Q: What does r2SCAN give for ordered InPSTe$_{2.5}$Se$_{0.5}$ (space group P1, No. 1) (+1% [010] uniaxial strain)?
A: The mean atomic volume is 32.9 Å³/atom.